formula, space group, method, ρ_ph(300 K) along the best-conducting direction (r2SCAN) [μΩ-cm]
HgSb2, P-3m1, r²SCAN, 28.69